DFT results

crystal & space group & system & functional & result \\
\hline
hexagonal Co2 H6 Th1 & P6/mmm & (0001)-oriented surface & r2SCAN & vacuum work function 2.04 eV \\
monoclinic thorium dicarbide & - & - & derived from the RPA on the volume (on r2SCAN's orbitals) & RPA-calculated Th mass loading per unit volume 8.32 g cm⁻³ \\